Simulation summary

Crystal; Symmetry; System; Functional; Remark; Result
lanthanum copper phosphide (La₃Cu₄P₄); Immm, No. 71; neutral vacant copper site (Va(Cu)) (4-fold site), 33-atom supercell; DFT-r2SCAN; -; D(E) averaged from about 0.4 eV below to about 0.4 eV above EF 0.369 states/eV per atom
vanadium tungsten boride (V₂WB₆); P6/mmm, No. 191; neutral antisite tungsten on the vanadium sublattice (W(V)), 27-atom supercell; SCAN; -; D(E) averaged from about 0.4 eV below to about 0.4 eV above EF 0.415 states/eV per atom
Rb₂AuBi intermetallic; Cmcm, No. 63; platinum incorporated on the gold sublattice (Pt(Au)), 1 of 8 replaced; BEEF-vdW; -; "total spin moment per cell 0.993 Bohr magnetons; max. atomic spin moment ms 0.239 Bohr magnetons"
Ba6CaMg; I4/mmm; (100) surface, 9.5 Å film; DFT-PBEsol; -; surface formation energy 0.38 J m-2
iron cobalt silicide (Fe₅Co₄Si₃); Imm2, No. 44; -; SevenNet-0 (machine-learned potential); -; average volume per atom 11.1 Å^3/atom
gold antimonide (AuSb); Pnma, No. 62; (1 0 0) surface, 12.3-Å-thick slab; optB86b-vdW; doubtful: it includes the strain energy of another functional's geometry; surface formation energy 0.85 J m-2
GeHgK₂Se₄; I4̄2m, No. 121; -; DFT-PBEsol; -; "elastic stiffness coefficient c33 68.37 GPa; elastic stiffness coefficient c44 6.93 GPa; Poisson's ratio (Hill) 0.293; longitudinal sound speed in the polycrystalline material 2.712 km s⁻¹; polycrystalline shear wave velocity 1.467 km s⁻¹; elastic-constant Debye temperature TD 162.5 K"
cesium manganese hydride (Cs₃MnH₅); I4/mcm, No. 140; neutral lithium interstitial defect (Liᵢ), 36-atom cell, μi = μi(pure element); mBEEF; doubtful: it includes the strain energy of another functional's geometry; defect formation energy 0.99 eV
A15 PdTi₃; -; tantalum incorporated on the titanium sublattice (Ta(Ti)), 1 of 24 replaced; DFT-PBEsol; -; D(E) averaged from about 0.4 eV below to about 0.4 eV above EF 1.261 states/eV per atom
Co₃Ni₈ intermetallic; C2/m, No. 12; -; PET-OMat-S (machine-learned potential); -; K0 194 GPa
Sc₆Zr₂Ag intermetallic; P6̄2m, No. 189; (101̄0) surface, 14.6-Å-thick slab; WC; -; computed Eg 0.00 eV
SnS; P4/nmm; (001) surface, 11.5 Å film; MACE-MPA-0 (machine-learned potential); -; surface formation energy -0.06 J m-2